Calculated properties

At the r2SCAN level, Cr20 K1 S32 [#10] shows a shear modulus of 32 GPa and a Young's modulus of 81 GPa.
According to r2SCAN, La2 Mn3 O9 [#165] has a shear modulus of 110 GPa and a Young's modulus of 278 GPa.
According to r2SCAN, C54-titanium disilicide has a shear modulus of 122 GPa and a Young's modulus of 288 GPa. Experimentally, it has a shear modulus of 115 GPa and a Young's modulus of 270 GPa (orthorhombic).
At the r2SCAN+rVV10 level, NaAgAl2Se4 [I-4] shows a shear modulus of 13 GPa and a Young's modulus of 35 GPa.
At the r2SCAN+rVV10 level, F8 Ge3 [#14] shows a shear modulus of 19 GPa and a Young's modulus of 47 GPa.
According to r2SCAN, Co1 Ge2 Tc5 [#38] has a shear modulus of 48 GPa and a Young's modulus of 135 GPa.
At the r2SCAN+U level, Ba1 Fe2 Ga2 O12 Sr5 [#38] shows a shear modulus of 57 GPa and a Young's modulus of 148 GPa.
At the r2SCAN level, Al1 F1 O5 Ti2 [#87] shows a shear modulus of 63 GPa and a Young's modulus of 163 GPa.
At the r2SCAN level, C3 N4 O2 Si7 [#36] shows a shear modulus of 117 GPa and a Young's modulus of 279 GPa.
At the r2SCAN+U level, Mn3 O25 P6 Si2 [#167] shows a shear modulus of 62 GPa and a Young's modulus of 146 GPa.
According to r2SCAN, Ba2 N2 O2 W1 [#12] has a shear modulus of 21 GPa and a Young's modulus of 58 GPa.
According to r2SCAN, B2 Cd15 Mg2 O32 Si6 [#2] has a shear modulus of 41 GPa and a Young's modulus of 111 GPa.